orthorhombic SrPtAuAl$_{5}$ [Imm2, no. 44]
functional: PET-OMAD-S (machine-learned potential)
remark: without LO-TO splitting
highest phonon wavenumber at q = 0 (without LO–TO splitting): 429 cm^-1

ZnInAsTe [R3m]
functional: GGA-PBEsol
remark: without LO-TO splitting
highest phonon wavenumber at q = 0 (without LO–TO splitting): 226 cm^-1